First-principles data

An O atom (bonded to 3 In and 1 Ga; 3.50 Å from the defect) at interstitial H (charge -1; as a hydroxyl; nearest metals Ga at 2.5 Å, Zn at 2.5 Å, In at 2.6 Å, In at 2.6 Å and Zn at 3.3 Å) in melt-quenched amorphous InGaZnO4 (quench rate 3 K/ps) was studied in HSE06 on r²SCAN geometries (remark: such values missed their lab check; a learned potential made the glass; it may ionize in a larger cell; metals trap two of the electrons, and in HSE06 such forms are almost never as stable as charge +1), where its quadrupole coupling C_Q of ¹⁷O equals -2.95 MHz.